DFT results

4H-SiC (space group P63mc), interstitial Ni, 4H polytype, neutral, averaged over directions
functional: HSE06 (partly with r2SCAN force constants) + T-matrix and Boltzmann transport
remark: the same calculation in r2SCAN missed its lab check; from a small supercell, whose images affect the defect strongly
defect density threshold for 10% suppression of κph at T = 300 K: 2e+18 per cm³
defect density threshold for 50% suppression of κph at T = 300 K: 6.5e+19 per cm³